Computed values

crystal	space group	functional	shear modulus [GPa]	modulus of elasticity in tension [GPa]
triclinic scandium titanium nitride ScTi$_{9}$N$_{9}$	No. 2	r2SCAN meta-GGA	171	421
hexagonal yttrium indium nitride Y$_{3}$InN$_{2}$	No. 194	r2SCAN meta-GGA	70	173
orthorhombic LaBiO$_{2}$I$_{2}$	No. 51	r2SCAN+D4	20	49
CuAl2-type Ta$_{2}$Ni	-	r2SCAN meta-GGA	98	258